With ωB97M-V/SMD//B3LYP-D4 with no outer waters and a literature proton hydration energy, we obtain for H⁺ release from [Bi(H2O2)(OH)(H2O)4]²⁺ yielding [Bi(HO2)(OH)(H2O)3]⁺ + H2O in water (ligand, in any protonation state: peroxide) (remark: this method missed its lab check; the method's mean absolute error on like measurements is 4.1 log units) a pKa value at 25 °C of -3.3 and a ΔG° of reaction at 25 °C of -19.0 kJ mol⁻¹. With DD-PBE0 on HSE06 geometries, we obtain for O_{i} in alpha-alumina (R-3c) (charge -1, spin 1/2, about C2 symmetry, nucleus: O with 3 Al at 1.84 to 1.99 Å and 1 O at 1.86 Å, part of the defect and with the most spin, mean of 2 alike) (remark: this charge is never the stable one) an a_iso(¹⁷O) of -65.0 MHz, an axial component of the ¹⁷O hyperfine tensor, (A∥ − A_iso)/2 of -85.1 MHz, an oxygen-17 quadrupole coupling constant (QCC) of -6.00 MHz and a net spin within the atom's Voronoi cell of 0.474 electrons.